{"compound": "(112)-oriented ordered CdSe0.5S0.5 surface", "space_group": "#115", "method": "DFT (r2SCAN)", "γ_surf [J/m^2]": 0.40}
{"compound": "(112)-oriented Ta4GaB surface", "space_group": "#125", "method": "DFT (r2SCAN)", "γ_surf [J/m^2]": 2.88}
{"compound": "(001)-oriented LiRu3Al4 surface", "space_group": "#47", "method": "DFT (r2SCAN)", "γ_surf [J/m^2]": 1.79}
{"compound": "CeZrIn6", "space_group": "P4/mmm", "system": "(112) surface", "method": "DFT (PBEsol)", "γ_surf [J/m^2]": 0.85}
{"compound": "(021)-oriented Sr2Cu3Sn5 surface", "space_group": "#72", "method": "DFT (r2SCAN)", "γ_surf [J/m^2]": 0.64}
{"compound": "(01-12)-oriented RbK2TbV2O8 surface", "space_group": "#164", "method": "DFT (r2SCAN)", "γ_surf [J/m^2]": 0.54}
{"compound": "(111)-oriented HfZr4O surface", "space_group": "#15", "method": "DFT (r2SCAN)", "γ_surf [J/m^2]": 1.94}
{"compound": "SrZn2Sb2", "space_group": "P-3m1", "system": "(10-11) surface", "method": "r2SCAN+rVV10", "γ_surf [J/m^2]": 0.46}
{"compound": "(001)-oriented Cs2ZnZrSe4 surface", "space_group": "#70", "method": "DFT (r2SCAN)", "γ_surf [J/m^2]": 0.09}
{"compound": "(110)-oriented ScNi surface", "space_group": "#221", "system": "no spin", "method": "DFT (PBEsol)", "γ_surf [J/m^2]": 1.48}
{"compound": "Ca5Ni9As7", "space_group": "P-6", "system": "(11-20) surface, no spin", "method": "DFT (r2SCAN)", "γ_surf [J/m^2]": 0.86}
{"compound": "(01-12)-oriented Ga3O3N surface", "space_group": "#166", "method": "DFT (r2SCAN)", "remark": "may be polar", "γ_surf [J/m^2]": 1.79}
{"compound": "(010)-oriented ZnIn2GeN4 surface", "space_group": "#7", "method": "DFT (r2SCAN)", "γ_surf [J/m^2]": 1.35}
{"compound": "(11-21)-oriented LaMgGa surface", "space_group": "#189", "method": "DFT (r2SCAN)", "γ_surf [J/m^2]": 0.98}
{"compound": "(011)-oriented OsBe7Ge8As16 surface", "space_group": "#1", "method": "DFT (r2SCAN)", "γ_surf [J/m^2]": 0.76}
{"compound": "ZrCr5P3", "space_group": "P21/m", "system": "(100) surface", "method": "DFT (r2SCAN)", "γ_surf [J/m^2]": 1.65}
{"compound": "(110)-oriented Fe11Co5 surface", "space_group": "#123", "method": "DFT (r2SCAN)", "γ_surf [J/m^2]": 2.68}
{"compound": "(111)-oriented V6IrAl surface", "space_group": "#200", "method": "DFT (r2SCAN)", "γ_surf [J/m^2]": 2.94}
{"compound": "(210)-oriented pyrite iridium dioxide surface", "method": "DFT (r2SCAN)", "γ_surf [J/m^2]": 2.21}
{"compound": "(001)-oriented Cd3GaO4 surface", "space_group": "#31", "method": "DFT (r2SCAN)", "γ_surf [J/m^2]": 0.69}
{"compound": "Sc5Ge3", "space_group": "P63/mcm", "system": "(0001) surface", "method": "r2SCAN+rVV10", "γ_surf [J/m^2]": 1.54}
{"compound": "MnMoN2", "space_group": "Pbcm", "system": "(010) surface", "method": "DFT (r2SCAN)", "γ_surf [J/m^2]": 2.26}
{"compound": "RhIr4", "space_group": "I4/m", "system": "(231) surface", "method": "DFT (r2SCAN)", "γ_surf [J/m^2]": 2.79}
{"compound": "La3Ga4Ge4", "space_group": "Immm", "system": "(001) surface", "method": "r2SCAN+rVV10", "remark": "perhaps lowered by a distortion", "γ_surf [J/m^2]": 0.82}
{"compound": "(111)-oriented Cu2ZnSnTe2Se2 surface", "space_group": "#5", "method": "r2SCAN+rVV10", "γ_surf [J/m^2]": 0.51}
{"compound": "(31-2)-oriented Zr4ON4 surface", "space_group": "#12", "method": "DFT (r2SCAN)", "γ_surf [J/m^2]": 1.30}
{"compound": "(111)-oriented Ni2AuAl surface", "space_group": "#123", "system": "no spin", "method": "DFT (r2SCAN)", "γ_surf [J/m^2]": 1.68}
{"compound": "alpha-GeSe", "space_group": "Pnma", "system": "(001) surface", "method": "r2SCAN+rVV10", "γ_surf [J/m^2]": 0.35}
{"compound": "(102)-oriented chalcopyrite CuBS2 surface", "method": "DFT (r2SCAN)", "γ_surf [J/m^2]": 0.46}
{"compound": "(21-30)-oriented Sc6MnSb2 surface", "space_group": "#189", "method": "DFT (r2SCAN)", "γ_surf [J/m^2]": 1.14}
{"compound": "K2NaBP2", "space_group": "C2/m", "system": "(001) surface", "method": "DFT (r2SCAN)", "γ_surf [J/m^2]": 0.36}
{"compound": "(010)-oriented Sr16WSi7O32 surface", "space_group": "#1", "method": "DFT (r2SCAN)", "γ_surf [J/m^2]": 0.81}